We ran harmonic transition-state theory on optB88-vdW//rev-vdW-DF2 on the reaction Ru(dmpd)2* + H* → Ru(dmpd)* + Hdmpd* on Ru(0001) (Hdmpd: 2,4-dimethyl-1,3-pentadiene, dmpd: 2,4-dimethylpentadienyl) (remark: the same calculation in rev-vdW-DF2 missed its lab check on barriers; the saddle is only one stage's, and another may be higher; DFT didn't follow the whole path) and found that its log10 of the forward rate constant in site⁻¹ s⁻¹ at 200 °C and unit coverages is 3.6, its log10 of the forward rate constant in site⁻¹ s⁻¹ at 300 °C and unit coverages is 5.3, its log10 of the forward rate constant in site⁻¹ s⁻¹ at 400 °C and unit coverages is 6.5 and its log10 of the backward rate constant in site⁻¹ s⁻¹ at 300 °C and unit coverages is -17.9.
When the reaction C2H5* → CH3CH* + H* on Rh(111) is calculated with harmonic transition-state theory on RPBE//rev-vdW-DF2, the log10(k_1/s⁻¹), forward step, T = 200 °C is 8.9, the log10(k_1/s⁻¹), forward step, T = 300 °C is 9.5, the log10(k_1/s⁻¹), forward step, T = 400 °C is 10.0 and the log10 of the backward rate constant in site⁻¹ s⁻¹ at 300 °C and unit coverages is 7.0.
When the surface reaction MoO2Br2(ads) + H(ads) → MoO2Br(ads) + HBr(ads) on Mo(110) is calculated with harmonic transition-state theory on RPBE//rev-vdW-DF2 (remark: only an estimate, as no saddle converged), the log10 of the forward rate constant in site⁻¹ s⁻¹ at 200 °C and unit coverages is -9.1, the log10 of the forward rate constant in site⁻¹ s⁻¹ at 300 °C and unit coverages is -5.0 and the log10 of the forward rate constant in site⁻¹ s⁻¹ at 400 °C and unit coverages is -2.0.